Calculated properties

Task: estimate the HSE06 + spin-orbit coupling result for electrons in the conduction band of CuGaO2 in Pna21, no. 33.
Answer: Seebeck coefficient (1e+18 cm⁻³ doping, 900 K) -543 μV K⁻¹, Seebeck coefficient (1e+19 cm⁻³ doping, 900 K) -346 μV K⁻¹ and Seebeck coefficient (1e+20 cm⁻³ doping, 900 K) -162 μV K⁻¹

Task: estimate the r²SCAN result for PdSiF6 in R-3, no. 148 (absolute temperature 300 K).
Answer: phonon thermal conductivity (κ_ph) 8.2 W/m·K, lattice contribution to thermal conductivity in the isotopically pure limit 8.2 W/m·K, κ_ph with boundary scattering for 100 nm grains 4.8 W/m·K, phonon thermal diffusivity 3.0 mm²/s, C_V per unit volume 2.70 MJ/(m³ K) and heat-capacity-weighted phonon–phonon linewidth in per cent of frequency 2.2

Q: What does r2SCAN and r2SCAN+rVV10 give for HfNI in R-3m, no. 166?
A: The wavenumber of the highest-lying longitudinal polar phonon is 664 cm⁻¹.

Task: estimate the r²SCAN result for Ca3SiO4Cl2 in P21/c, no. 14.
Answer: Fröhlich coupling constant α for electrons 3.11, binding energy of the electron polaron 156 meV, e⁻ polaron eff. mass 1.2 m_0 and effective LO phonon energy ħω_LO 48 meV

Task: estimate the r2SCAN and r2SCAN+rVV10 result for CuAu-ordered InAlAs2 in P-4m2, no. 115.
Answer: wavenumber of the highest-lying longitudinal polar phonon 371 cm⁻¹

Q: What does r²SCAN give for BaSrCuO3 in C2/m, no. 12 (absolute temperature 300 K)?
A: The percentage ratio of third-order to harmonic forces under classical thermal sampling is 18, the percent 4-phonon contribution to τ⁻¹ of heat-carrying phonons is 4 and the percentage of κ_lat carried by phonon coherences is 6.

Q: What does r²SCAN give for YAg(CO3)2 in C2/c, no. 15 (remark: without LO-TO splitting)?
A: The highest Γ-point phonon frequency is 1561 cm⁻¹.

Q: What does HSE06 + spin-orbit coupling give for holes in Ag5(PO4)Te in P4/nmm, no. 129?
A: The Seebeck coefficient (1e+18 cm⁻³ doping, 600 K) is 654 μV K⁻¹, the Seebeck coefficient (1e+19 cm⁻³ doping, 600 K) is 456 μV K⁻¹, the Seebeck coefficient (1e+20 cm⁻³ doping, 600 K) is 265 μV K⁻¹ and the Seebeck coefficient (1e+21 cm⁻³ doping, 600 K) is 108 μV K⁻¹.

Task: estimate the HSE06 + spin-orbit coupling result for CuGa2AsSe2 in I-4m2.
Answer: undoped thermopower S at 600 K with relaxation time inversely proportional to the DOS -693 μV K⁻¹ and undoped thermopower S at 900 K with relaxation time inversely proportional to the DOS -455 μV K⁻¹

Q: What does r2SCAN + spin-orbit coupling give for holes in CdZn4Se5 in I-4m2, no. 119?
A: The maximum power factor divided by relaxation time at 300 K is 6.1 ×10¹⁰ W/(m K² s), the maximum power factor divided by relaxation time at 600 K is 14 ×10¹⁰ W/(m K² s) and the maximum power factor divided by relaxation time at 900 K is 29 ×10¹⁰ W/(m K² s).

Q: What does r2SCAN+rVV10 give for BaSrS2 in R-3m (at 300 K)?
A: The a-axis phonon thermal conductivity κ_ph is 6.0 W/m·K, the lattice thermal conductivity along [010] is 6.0 W/m·K and the κ_L along c is 6.2 W/m·K.

Q: What does HSE06 + spin-orbit coupling give for holes in AgGaGeSe4 in I-4, no. 82?
A: The Seebeck coefficient (1e+18 cm⁻³ doping, 900 K) is 772 μV K⁻¹, the Seebeck coefficient (1e+19 cm⁻³ doping, 900 K) is 574 μV K⁻¹, the Seebeck coefficient (1e+20 cm⁻³ doping, 900 K) is 378 μV K⁻¹ and the Seebeck coefficient (1e+21 cm⁻³ doping, 900 K) is 190 μV K⁻¹.

Task: estimate the r2SCAN+rVV10 result for Zn3BeTe4 in I-42m, no. 121 (absolute temperature 600 K).
Answer: a-axis phonon thermal conductivity κ_ph 7.3 W/m·K, lattice thermal conductivity along [010] 7.3 W/m·K and κ_L along c 6.6 W/m·K

Q: What does r²SCAN give for Zn5Se4S in R3m, no. 160 (absolute temperature 300 K)?
A: The a-axis phonon thermal conductivity κ_ph is 16 W/m·K, the lattice thermal conductivity along [010] is 16 W/m·K and the κ_L along c is 13 W/m·K.

Task: estimate the r²SCAN result for Ba2SrY2Cu2PtO10 in C2/m, no. 12.
Answer: square root of the per-axis mean-square displacement (MSD) of Ba at 298 K 0.093 angstrom, square root of the per-axis mean-square displacement (MSD) of Sr at 298 K 0.082 angstrom, square root of the per-axis mean-square displacement (MSD) of Y at 298 K 0.066 angstrom, square root of the per-axis mean-square displacement (MSD) of Cu at 298 K 0.073 angstrom, square root of the per-axis mean-square displacement (MSD) of Pt at 298 K 0.058 angstrom and square root of the per-axis mean-square displacement (MSD) of O at 298 K 0.086 angstrom

Q: What does r²SCAN give for SrBiCuOSe2 in P21/m, no. 11?
A: The rms displacement u_rms of Se along [100] at T = 298 K is 0.101 angstrom, the RMS atomic displacement (Se, b axis, 298 K) is 0.097 angstrom and the rms vibrational amplitude of selenium in the c direction at 298 K is 0.112 angstrom.